Simulation summary

threefold-coordinated F in 4.6 nm HfO2 on 1.6 nm SiO2 with a −0.2 V dipole; VASP (PBEsol, Makov-Payne); binding energy E_b: 0.000 eV; log10 V_t shift (mV): -0.0614; log₁₀ of the gate current density J_g in A/cm²: -5.42; log10 RTS noise [µV]: 2.57